First-principles data

r2SCAN+rVV10 run on MoS2 stack of 6 layers with layer stacking AbA BcB CaC AbA BcB AbA, sites lettered from the bottom, stacking sequence read from the bottom up, capital letters denote anions (remark: not checked against measurements) finished: fraction of the CBM state localized on layer 5 from the bottom = 0.00 %, fraction of the CBM state localized on layer 6 from the bottom = 0.00 %